Simulation summary

## GaInNAs (P3m1)
PET-MAD-S 1.6 (machine-learned potential) results
E_form: -0.22 eV atom⁻¹

## B2 WMo (Pm-3m), -4.5% [111] uniaxial strain
DFT-LDA results
cell volume per atom: 14.9 Å³ per atom

## A-type Y2O3 (P-3m1), +0.5% biaxial strain in the (0001) plane
rSCAN results
computed energy gap: 4.60 eV
experimental value: unstrained Y2O3 (cubic, Ia-3): band gap = 5.6 eV

## InAl2P2As (Imm2), fixed GaAl2P2As cell
DFT (r2SCAN) results
computed energy gap: 1.46 eV